Crystal & Space group & Theory & Result \\
\hline
C$_{10}$H$_{12}$O$_4$ & P$\bar{1}$, triclinic & r²SCAN+rVV10 & electron mass (at 23° from the normal to the bc plane) 0.72 m_e; electron mass (at 6° from [1−11]) 3.0 m_e; electron mass (at 26° from the normal to the ac plane) 21 m_e \\
LaCe$_2$Pd$_2$Cu$_2$Si$_4$ & Immm, orthorhombic & r²SCAN & mean Bader charge (La) 1.56 e; mean Bader charge (Ce) 1.58 e; mean Bader charge (Pd) -1.12 e; mean Bader charge (Cu) -0.35 e; mean Bader charge (Si) -0.45 e \\
IrOCl3 & P42/mnm & HSE06 & calculated least direct gap 0.98 eV \\
C$_3$H$_9$Al$_3$NO$_{14}$P$_3$ & Cc, monoclinic & r²SCAN+rVV10 & electron effective mass 15.00 m_e \\
SrLa$_2$Se$_4$ & Pnma, orthorhombic & r²SCAN+rVV10 shifted to the HSE06 gap & calculated onset above band gap 0.56 eV; onset of direct absorption at 10 per μm 3.15 eV; direct absorption at 589 nm 0.00 per μm; efficiency of an ideal solar cell 0.5 μm thick by direct absorption 6.6 % \\
Li$_2$PtIn & F$\bar{4}$3m, cubic & r²SCAN & mean Bader basin volume (Li) 3.5 Å³; mean Bader basin volume (Pt) 33.1 Å³; mean Bader basin volume (In) 23.1 Å³ \\
Fe$_2$As$_3$ & R$\bar{3}$c, rhombohedral & r²SCAN & states at the Fermi level per eV per atom of its element (Fe 3d) 0.21; states at the Fermi level per eV per atom of its element (As 4s) 0.007; states at the Fermi level per eV per atom of its element (As 4p) 0.065 \\
Sc$_3$Cu$_8$ & C2/m, monoclinic & r²SCAN & mean Bader basin volume (Sc) 10.3 Å³; mean Bader basin volume (Cu) 15.5 Å³ \\